First-principles data

r2SCAN+D3(BJ) gives black phosphorus (P) (-2.25% uniaxial strain along [100]) a longest P–neighbour distance in the first coordination sphere of 2.251 Å and a mean transverse normal strain of 0.860 %.